Simulation summary

Formula & Symmetry & System & Method & Computed energy gap [eV] & experiment \\
\hline
cubic rubidium cadmium trifluoride & - & - & PBEsol0 & 5.29 & - \\
LiNbS2 & P3m1 & - & GGA-PBE & 0.00 & - \\
rutile stannic oxide & - & - & HSE06@PBE & 2.72 & band gap = 3.6 eV (n-type) \\
Sn2OH2 & C2/m & -1.5% (010) biaxial strain & rev-vdW-DF2 & 0.29 & - \\